First-principles data

Crystal	Space group	Case	Method	Remark	me* [m0]	observed
arsenopyrite (AsFeS)	-	-1.5% isotropic strain within the (001) plane	DFT-r2SCAN	-	2.14	-
pyrargyrite (Ag3S3Sb)	-	2 GPa	DFT-PBEsol	-	0.39	-
orthorhombic CdO7Ta2Zn	Imma	-	DFT-PBE	-	0.31	-
Zn2GaAl3O8	Cm	+2.4% biaxial strain in the (100) plane, other dimensions held	DFT (LDA)	-	0.29	-
tetragonal As4BGaIn2	I-4	-2% isotropic strain within the (100) plane	AM05	-	0.06	-
monoclinic La4O3S3	P2/m	3 GPa	PBEsol+D3(BJ)	-	0.80	-
triclinic Li4O5Te	P-1	-4.5% biaxial (010) strain at constant perpendicular cell length	PW91	-	0.76	-
tetragonal C3Si2	I-4m2	under uniaxial strain of -2.4% in the [001] direction	DFT (LDA)	-	0.33	-
triclinic H2O5SZn	P-1	-2.4% isotropic strain within the (100) plane	PBEsol+D3(BJ)	doubtful: the differences between the cells may be largely numerical noise or rounding	0.47	-
orthorhombic ordered Ga0.5Al0.5N	Pmn21	-	DFT (LDA)	-	0.25	-
cubic GaO6SbSr2	Fm-3m	-	PW91	-	0.20	-
monoclinic ordered CdS0.25Se0.25Te0.5	Pm	-	PBE+D3	-	0.05	-
1T-SnSe2	P-3m1	+1.8% shear strain between [1-100] and [0001]	TASK	doubtful	0.37	SnSe2 (P-3m1): electron mass 0.4 m_e (single crystal, effective mass, n-type, uncertainty 0.2)
trigonal Cu2GaO4Sc	P-3m1	6 GPa	DFT-PBE	-	0.47	-
tetragonal O2SnZn	P4mm	-	MS2	-	0.30	-
AlH3	R-3c	+2% uniaxial strain along [0001]	DFT (LDA)	-	0.30	-
cubic AlF6KRb2	Fm-3m	-	AM05	-	0.50	-
hexagonal BBaF10P	P-62m	+1.5% biaxial (0001) strain at constant perpendicular cell length	DFT-PBE	-	0.70	-
orthorhombic ordered Mo0.25W0.75S2	Imm2	-	optB88-vdW	doubtful	0.55	-
monoclinic O8Si3Ti	C2/m	in the unit cell of GeSi3O8	DFT-PBEsol	doubtful	2.15	-
triclinic Cd2HgMg2Te6Zn	P1	-	r²SCAN+D4	-	0.12	-
trigonal ordered Sc0.5Al0.5N	P3m1	-	DFT-r2SCAN	doubtful	0.79	-
rhombohedral ordered In0.5Ga0.5Se0.5Te0.5	R3m	-	PBEsol+D3	doubtful: the gap is so narrow that the bands may be inverted	0.06	-
monoclinic C2SiTi	Cm	-	DFT-r2SCAN	doubtful	4.81	-